First-principles data

| Crystal | Symmetry | System | Functional | Remark | Result |
|---|---|---|---|---|---|
| ZnPd6La2(10-11) surface | P-3m1 | 7.6 Å thick layer | BEEF-vdW | doubtful: it includes the strain energy of another functional's geometry | surface energy γ 1.19 J m-2 |
| Pd9Ti2Mg | P4/mmm | V_Pd⁰ defect (site 1 of 4), pure-element reservoirs, 48-atom supercell | PET-OMat-S (machine-learned potential) | - | defect formation energy 1.59 eV |
| Be4KAs3 | P4/mmm | V_K⁰ defect, pure-element reservoirs, 32-atom supercell | PBEsol+D3 | doubtful: it includes the strain energy of another functional's geometry | defect formation energy 2.33 eV |
| SnNbS2Se2 | P-3m1 | - | HSE06+D3(BJ) | - | near-Fermi-level density of states (DOS, window half-width ≈ 0.4 eV) 0.233 states/eV per atom |
| Ti5Nb4 | Fmmm | - | DFT-PBEsol | - | near-Fermi-level density of states (DOS, window half-width ≈ 0.4 eV) 1.628 states/eV per atom; maximum phonon frequency at Γ (simulation cell) 209.7 cm-1 |
| Zn2Mg2S3Se | Pm | V_Mg⁰ defect (next to 4 S), pure-element reservoirs, 32-atom supercell | DFT-r2SCAN | - | defect formation energy 6.38 eV |
| BiAu4Pd3 | I4/mmm | V_Au⁰ defect, pure-element reservoirs, 32-atom supercell | DFT-HSE06 | doubtful: it includes the strain energy of another functional's geometry | defect formation energy 0.92 eV |
| Zn2Pd6B | - | (111) film, thickness: approx. 9 Å, indexing: ordered cell, substitution: Ni for outermost Pd | PBEsol+DMFT | - | calculated bandgap 0.00 eV |